Compound & Symmetry & Method & Remark & Excess enthalpy over a mechanical mixture of P4/mmm Sc$_2$NiZn and P4/mmm Sc$_2$PdZn [meV/atom] \\
\hline
Sc6Ni2PdZn3 & Cmmm & vdW-DF-cx & doubtful: it includes the strain energy of another functional's geometry & 5.713 \\